Calculated properties

hybrid DFT (HSE06) run on monoclinic hafnium(IV) oxide, technetium substitutional on hafnium, overall spin moment 2 μB when the defect charge is -1, 1 μB when it is -2 (remark: the host also self-traps holes; such values missed their lab check) finished: emission width at 0 K (hole capture at charge -2) = 0.52 eV
hybrid DFT (HSE06) run on β-Si₃N₄ (P6₃/m), Ge_N, N site type: 3 × Si at mean 1.73 Å, spin polarization 0 μB at q = +1 and 1 μB at q = 0 (remark: one charge is never the lowest (negative U); such values missed their lab check) finished: emission width at 0 K (electron capture at charge +1) = 0.55 eV, emission width at 0 K (hole capture at charge 0) = 0.44 eV
HISS run on 4H-SiC (P63mc), Os on Si's site, on the quasi-cubic site of Si, net spin 2 μB at charge +2 and 1 μB at charge +1 (remark: such values missed their lab check) finished: emission width at 0 K (electron capture at charge +2) = 0.37 eV
HISS run on wurtzite GaN (P63mc), Li on Ga's site next to a vacancy of N, net spin 1 μB at charge 0 and 0 μB at charge -1, in a metastable form at charge -1 (remark: one charge is never the lowest (negative U); such values missed their lab check) finished: emission width at 0 K (electron capture at charge 0) = 0.44 eV, emission width at 0 K (hole capture at charge -1) = 0.42 eV